compound; symmetry; system; functional; remark; result; lab value
PdAuAgIn(100); #119; d_slab = 8.3 Å; DFT-PBEsol; -; theoretical energy gap 0.00 eV; -
InGa5Te3Se3; #8; nanosheet, 2L; HSE06+D3; -; theoretical energy gap 2.19 eV; -
Hf2TiNi; #123; -; DFT (r2SCAN); -; near-Fermi-level density of states (DOS, window half-width ≈ 0.4 eV) 1.058 states/eV per atom; -
MoIr(110); #123; d_slab = 3.9 Å; PBEsol+DMFT; -; "max. long-lived d moment (PM state) 0.130 μ_B; largest instantaneous d-shell magnetic moment 1.786 μ_B; QP mass enhancement 1.075"; -
Ti4Cu2O; #227; -; PBEsol+DMFT; -; "max. long-lived d moment (PM state) 0.433 μ_B; largest instantaneous d-shell magnetic moment 1.688 μ_B"; -
WFeIr6; #123; Au-for-Ir substitution (Au_Ir) (site 2 of 2), substituted fraction x = 1/24; DFT-PBEsol; -; energy of substitution 1.13 eV; -
HC2N3; Cmc21; neutral Li interstitial, 72-atom cell; TASK; -; "theoretical widest band gap in the vicinity of the Fermi level 5.208 eV; theoretical HOMO-LUMO gap 0.000 eV"; -
ScTiNi; #189; Nb-for-Sc substitution (Nb_Sc), substituted fraction x = 1/9; DFT-PBEsol; -; energy of substitution 0.93 eV; -
Nb5S4(101); #87; d_slab = 9.3 Å; r2SCAN+SOC; -; vacuum work function 3.67 eV; -
niobium digermanide; #153; Mg-for-Ge substitution (Mg_Ge), substituted fraction x = 1/18; r2SCAN+SOC; doubtful: it includes the strain energy of another functional's geometry; energy of substitution 0.36 eV; -
NbCrGaC(11-20); #186; d_slab = 4.5 Å; DFT-PBEsol; -; theoretical energy gap 0.00 eV; -
In3NP2; #44; Si-for-P substitution (Si_P), substituted fraction x = 1/10; DFT (r2SCAN); -; energy of substitution 2.02 eV; -
Mg2RhSi; P63/mmc; (11-20) surface, 10.4 Å film; DFT-PBEsol; -; surface energy γ 1.45 J m⁻²; -
β-rubidium silanide(110); -; d_slab = 14.0 Å; DFT-PBEsol; -; electron affinity 1.92 eV; -
TaCuGe; #62; neutral Ge vacancy (V_Ge), 24-atom cell, μ_i = μ_i(pure element); PET-MAD-S 1.6 (machine-learned potential); -; ΔE_f 1.72 eV; -
orthorhombic copper germanate; -; Pd-for-Ge substitution (Pd_Ge), 12.5% Pd doping; r2SCAN+rVV10; "not the ground state; doubtful"; "lattice parameter a 8.154 Å; b lattice parameter 2.953 Å; lattice parameter c 4.815 Å; mean dopant–neighbour distance over the 4 closest atoms 2.018 Å; volume change per atom -0.466 %"; -
K3CrO8; #121; neutral K vacancy (V_K) (8-fold site), supercell of 24 atoms; PBEsol+U; doubtful: the moment doesn't fit the electron count, so bands are partly filled on this k-mesh; "total spin moment per cell 2.39 μ_B; largest local magnetic moment (spin contribution) 1.392 μ_B"; -
CsScS2(11-20); #194; d_slab = 5.7 Å; hybrid DFT (HSE06); -; electron affinity 1.74 eV; -
Ta2SnO6; C2/c; V substituting for Sn, 1 in 4; DFT (r2SCAN); -; "total spin moment per cell 3 μ_B; largest local magnetic moment (spin contribution) 2.183 μ_B"; -
BaCo2F6(11-20); #162; d_slab = 10.6 Å; r2SCAN+rVV10; -; ionization potential (IP) 5.20 eV; -
CaGa4O7; #15; -; DFT (LDA); doubtful: it includes the strain energy of another functional's geometry; E_f -2.40 eV/atom; -
Ga5N2As2Sb(11-20); #160; d_slab = 7.4 Å; TM; doubtful: it includes the strain energy of another functional's geometry; surface energy γ 0.14 J m⁻²; -
TiRuRhZn; P4mm; (110) surface, 6.5 Å film; DFT-PBEsol; -; vacuum work function 4.77 eV; -
monoclinic RhBi2; -; -; hybrid DFT (HSE06); -; theoretical energy gap 0.00 eV; RhBi2 (phase not stated): band gap = 0 eV (a metal, no gap)